Computed values

With transition-state theory on r2SCAN+rVV10, we obtain for RuO4 adsorbed on a full inhibitor layer of 1-octanethiol (bound by OctSH → C8H17S* + ½ H2; 5.6 per nm²), less one molecule per cell, on pristine TiN(100) (A = 1.78 nm², P = 10 Pa) (remark: not checked against measurements; the reference layer relaxed to a lower form; with estimated vibrations) a log₁₀ of the equilibrium fractional surface coverage of the undissociated molecule at 250 °C, reactions excluded of 0.0.